Simulation summary

MACE-MPA-0 (machine-learned potential) run on CoTi (space group Pm-3m), -2% biaxial strain in the (110) plane finished: elastic strain energy = 7.370 meV atom⁻¹, mean in-plane stress σ_∥ (positive = tensile) = -4.611 GPa
rVV10 run on S2Se4TiZr2 (space group P3m1), +2% biaxial strain in the (0001) plane finished: elastic strain energy = 7.027 meV atom⁻¹, mean in-plane stress σ_∥ (positive = tensile) = 2.349 GPa
PET-MAD-S 1.6+D3(BJ) (machine-learned potential) run on HgMg6S2Te8Zn3 (space group Cm), -1% biaxial strain in the (100) plane finished: elastic strain energy = 1.459 meV atom⁻¹, mean in-plane stress σ_∥ (positive = tensile) = -0.800 GPa
r2SCAN50 run on As4GaIn3 (space group Amm2), +4.5% biaxial strain in the (001) plane, other dimensions held finished: elastic strain energy = 55.29 meV atom⁻¹, mean in-plane stress σ_∥ (positive = tensile) = 6.337 GPa
DFT (r2SCAN) run on C40 CrSi2 (space group P6_222), -1% uniaxial strain along [11-20] finished: elastic strain energy = 1.562 meV atom⁻¹, uniaxial tensile stress (negative in compression) = -4.365 GPa
PET-OMat-S (machine-learned potential) run on Hf2O8TiV (space group Pmm2), -0.8% uniaxial strain along [010] finished: elastic strain energy = 0.638 meV atom⁻¹, uniaxial tensile stress (negative in compression) = -1.951 GPa
SevenNet-0 (machine-learned potential) run on Co5FeGa4 (space group P4/mmm), +1.6% biaxial strain in the (100) plane finished: elastic strain energy = 2.427 meV atom⁻¹, mean in-plane stress σ_∥ (positive = tensile) = 2.125 GPa
PET-OMAD-S (machine-learned potential) run on triclinic CuWO4 (space group P-1), +2% uniaxial strain along [001] finished: elastic strain energy = 0.992 meV atom⁻¹, uniaxial tensile stress (negative in compression) = 1.308 GPa
MS-PBEl run on wurtzite InSb, +2.4% uniaxial strain along [0001] finished: elastic strain energy = 5.649 meV atom⁻¹, uniaxial tensile stress (negative in compression) = 1.820 GPa
DFT (r2SCAN) run on rhombohedral AlLaO3 (space group R-3c), +2% biaxial strain in the (10-10) plane, other dimensions held finished: elastic strain energy = 11.18 meV atom⁻¹, mean in-plane stress σ_∥ (positive = tensile) = 8.608 GPa
rigid-ion Morse (force field) run on O4SiZn2-V (space group Imma), +3% biaxial strain in the (001) plane, other dimensions held finished: elastic strain energy = 20.70 meV atom⁻¹, mean in-plane stress σ_∥ (positive = tensile) = 10.38 GPa
DFT-PBEsol run on HfIn2O7Si (space group Cm), +1.6% uniaxial strain along [001], other dimensions held finished: elastic strain energy = 1.354 meV atom⁻¹, uniaxial tensile stress (negative in compression) = 2.527 GPa
DFT-PBEsol run on Ag2HgSe2SiTe2 (space group Pm), -1.2% uniaxial strain along [001] finished: elastic strain energy = 0.492 meV atom⁻¹, uniaxial tensile stress (negative in compression) = -0.454 GPa
PET-OMAD-S (machine-learned potential) run on AsSe3Tl3 (space group R3m), +2.25% uniaxial strain along [1-100], other dimensions held finished: elastic strain energy = 1.040 meV atom⁻¹, uniaxial tensile stress (negative in compression) = 0.511 GPa
rev-vdW-DF2 run on ZrSn3Se8 (space group P-3m1), +1.12% shear strain between [11-20] and [0001] finished: elastic strain energy = 0.082 meV atom⁻¹, shear stress component = 0.100 GPa
PET-MAD-S 1.6 (machine-learned potential) run on FN5Y6 (space group C2/m), +2% biaxial strain in the (001) plane finished: elastic strain energy = 11.83 meV atom⁻¹, mean in-plane stress σ_∥ (positive = tensile) = 6.124 GPa
DFT-PBEsol run on Ba3Cu4O8Sr (space group Cm), +3% biaxial strain in the (010) plane (remark: doubtful) finished: elastic strain energy = 13.69 meV atom⁻¹
DFT-PBEsol run on Be4Zn2Se5Te (space group P3m1), +0.5% biaxial strain in the (0001) plane finished: elastic strain energy = 0.414 meV atom⁻¹, mean in-plane stress σ_∥ (positive = tensile) = 0.743 GPa
PET-OMat-S (machine-learned potential) run on BC4CuN4 (space group P-43m), -1% biaxial strain in the (110) plane finished: elastic strain energy = 0.452 meV atom⁻¹, mean in-plane stress σ_∥ (positive = tensile) = -0.333 GPa
TM run on paratellurite (O2Te), +2% uniaxial strain along [001] finished: elastic strain energy = 1.479 meV atom⁻¹, uniaxial tensile stress (negative in compression) = 1.784 GPa
DFT-PBEsol run on Ge2Si7Sn5 (space group R3m), -2.4% biaxial strain in the (10-10) plane, other dimensions held finished: elastic strain energy = 15.59 meV atom⁻¹, mean in-plane stress σ_∥ (positive = tensile) = -4.221 GPa
PET-OMat-S (machine-learned potential) run on InO6V2 (space group C2/m), +0.75% biaxial strain in the (001) plane finished: elastic strain energy = 1.128 meV atom⁻¹, mean in-plane stress σ_∥ (positive = tensile) = 1.989 GPa
DFT (r2SCAN) run on RuAl3 (space group P63/mmc), +2% biaxial strain in the (11-20) plane (remark: doubtful) finished: elastic strain energy = 10.37 meV atom⁻¹
hybrid DFT (HSE06) run on Mo3Te4 (space group R-3), -1% uniaxial strain along [0001] finished: elastic strain energy = 0.279 meV atom⁻¹, uniaxial tensile stress (negative in compression) = -0.329 GPa